Simulation summary

Compound  Symmetry  System  Functional  Remark  Formation enthalpy [eV]
GeSiO4  P21/c  neutral O vacancy (next to 2 Ge and 1 Si), 36-atom cell, from the pure elements  SevenNet-l3i5 (machine-learned potential)  -  4.52
ordered Cd0.5Zn0.5S  P6_3mc  Cd_Zn (q = 0), 32-atom supercell, referenced to the pure elements  PBE  -  0.27
Li2CuS2  P-4m2  V_Li (q = 0) (site 1 of 2), 30-atom supercell, -1.5% in-plane biaxial strain, (001)-oriented in the ordered crystal's frame, pure-element reservoirs  SevenNet-l3i5 (machine-learned potential)  -  2.90
LiCrSSe  R3m  V_S (q = 0), 28-atom supercell, referenced to the pure elements  RPBE  doubtful: it includes the strain energy of another functional's geometry  2.81
Mo3ReS8  Pmm2  V_Mo (q = 0) (site 3 of 3), 24-atom supercell, referenced to the pure elements  optB88-vdW  -  6.27
SnBiSbTe4  -  neutral Bi-on-Sb antisite in a sheet, 28-atom cell, from the pure elements  PBEsol  -  -0.25
Ga3AsSb2  P3m1  V_Ga (q = 0) (next to 4 Sb), 24-atom supercell, referenced to the pure elements  PBEsol  -  1.95
Sr3GaP3  Cmce  V_Sr (q = 0) (8-fold site), 28-atom supercell, referenced to the pure elements  r²SCAN  doubtful: it includes the strain energy of another functional's geometry  4.77
ordered CdSe0.5Te0.5  P3m1  V_Cd (q = 0) (next to 3 Se and 1 Te), 36-atom supercell, referenced to the pure elements  LDA  doubtful: it includes the strain energy of another functional's geometry  2.68
RuIrCo  P3m1  V_Ir (q = 0), 27-atom supercell, referenced to the pure elements  SevenNet-l3i5 (machine-learned potential)  -  1.89
ZrPtGe2  Pmn21  neutral Pt vacancy, 32-atom cell, from the pure elements  PBE  doubtful: it includes the strain energy of another functional's geometry  1.25
NbWS3Te  P3m1  neutral Te vacancy, under +0.8% of biaxial strain in the (0001) plane (on the ordered crystal's own axes), 24-atom cell, from the pure elements  LDA  doubtful: it includes the strain energy of another functional's geometry  2.40
ordered SnS1.5Te0.5  P3m1  V_S (q = 0) (site 1 of 3), 24-atom supercell, referenced to the pure elements  PET-OMAD-S (machine-learned potential)  doubtful: it includes the strain energy of another functional's geometry  1.58
Cd2MgS3  P3m1  V_S (q = 0) (next to 1 Cd and 3 Mg), 24-atom supercell, referenced to the pure elements  r²SCAN  doubtful: it includes the strain energy of another functional's geometry  3.87
gamma-molybdenum monocarbide  -  V_C (q = 0), Mo-rich environment, 36 atoms per supercell  PBE  -  1.65
W2Mo2Se3Te5  P3m1  V_Se (q = 0) (site 2 of 3), 36-atom supercell, referenced to the pure elements  PBE  doubtful: it includes the strain energy of another functional's geometry  3.45